Simulation summary

The As(N)–Zn(Ga) center in wurtzite gallium mononitride [P6_3mc, hexagonal] (charge +1, atom: Ga with 3 N at 1.91 to 1.94 Å and 1 As at 2.30 Å, 2.3 Å from the defect) was studied in PBEsol ΔSCF on r²SCAN geometries (remark: such values missed their lab check, which had only other elements; the ground state's spin is unsure; less sure, as charge may have moved towards the hole), where its core-level Ga 2p binding-energy shift (relative to the perfect crystal) equals 0.35 eV.